First-principles data

Task: estimate the HSE06 result for the P_Si-La_Hf complex in HfSiO4 in I4_1/amd (charge +1, spin 1/2, about C2v symmetry, nucleus: La with 8 O at 2.29 to 2.49 Å, part of the defect, 2.43 Å from the atom with the most spin) (remark: the isotropic part lacks core polarization).
Answer: principal ¹³⁹La hyperfine value (smallest in size) 134 MHz, principal ¹³⁹La hyperfine value (middle in size) -174 MHz and principal ¹³⁹La hyperfine value (largest in size) -180 MHz

Task: estimate the HSE06 result for the H_i-N_O complex in A-type La2O3 (charge +1, spin 1/2, on the O site with 6 La at a mean 2.73 Å, about C1 symmetry, nucleus: La with 6 O at 2.28 to 2.69 Å, 1 H at 2.52 Å and 1 N at 2.91 Å, 2.91 Å from the atom with the most spin) (remark: this charge is never the stable one; the isotropic part lacks core polarization).
Answer: principal ¹³⁹La hyperfine value (smallest in size) -8.25 MHz, principal ¹³⁹La hyperfine value (middle in size) -8.76 MHz and principal ¹³⁹La hyperfine value (largest in size) 25.1 MHz

Q: What does HSE06 give for La on Hf's site next to interstitial H in HfZrO4 in Pc (polar orthorhombic phase, Hf and Zr in alternate (001) planes, charge -1, spin 1/2, about C1 symmetry, nucleus: La with 8 O at 2.23 to 2.96 Å and 1 H at 2.46 Å, part of the defect, 3.43 Å from the atom with the most spin) (remark: hardly checked against measurements for such a metal; this charge is never the stable one; the isotropic part lacks core polarization)?
A: The principal ¹³⁹La hyperfine value (smallest in size) is 1.18 MHz, the principal ¹³⁹La hyperfine value (middle in size) is -12.5 MHz and the principal ¹³⁹La hyperfine value (largest in size) is -13.2 MHz.